Computed values

Crystal  Symmetry  Case  Functional  Remark  Result
HfSnS2Te2  P-3m1  neutral Te vacancy, 24-atom cell  vdW-DF2  -  density of states within about 0.4 eV of the Fermi level 0.448 states/eV per atom
D022 vanadium trialuminide  -  Gd_V, 1 in 9  hybrid DFT (HSE06)  doubtful  density of states within about 0.4 eV of the Fermi level 0.173 states/eV per atom; spin polarisation near the Fermi level -45.37 %
magnesium tin indium selenide (MgSnIn₄Se₈)  R3m  -  optB86b-vdW  -  density of states within about 0.4 eV of the Fermi level 0.226 states/eV per atom
potassium scandium bismuth selenide (K₂Sc₂Bi₂Se)  I4/mmm  neutral V_Sc, 35-atom cell  DFT (r2SCAN)  doubtful: the cell, or its vacuum, may be too small for this result  density of states within about 0.4 eV of the Fermi level 0.283 states/eV per atom
ZrPd₂ intermetallic  I4/mmm  neutral Zr_Pd, 27-atom cell  DFT-PBEsol  -  density of states within about 0.4 eV of the Fermi level 0.567 states/eV per atom
SnW₃S₄Se₄  Pm  -  rev-vdW-DF2  -  density of states within about 0.4 eV of the Fermi level 0.222 states/eV per atom
Ir₄Co₆AgRh intermetallic  Fmm2  -  DFT-PBEsol  -  density of states within about 0.4 eV of the Fermi level 1.320 states/eV per atom; spin polarisation near the Fermi level -28.15 %; largest spin moment on one atom 1.688 μB; energy of mixing from Ir2Co3Ag and Ir2Co3Rh in the Pmm2 structure 17.93 meV/atom
Cu2Sn2As3Sb  C2  -  vdW-DF2  -  density of states within about 0.4 eV of the Fermi level 0.435 states/eV per atom
NbPt₆Sn intermetallic  P4/mmm  neutral V_Sn, 32-atom cell  MS-B86bl  -  density of states within about 0.4 eV of the Fermi level 0.474 states/eV per atom
Zr5Cu3  P4/mmm  neutral Zr vacancy (site 1 of 3), 32-atom cell  DFT (r2SCAN)  -  density of states within about 0.4 eV of the Fermi level 0.799 states/eV per atom
Hf₄RhCu intermetallic  P4/mmm  -  hybrid DFT (HSE06)  -  density of states within about 0.4 eV of the Fermi level 0.482 states/eV per atom
Ca₂IrZn₆ intermetallic  P3̄m1  -  LDA+SOC  -  density of states within about 0.4 eV of the Fermi level 0.372 states/eV per atom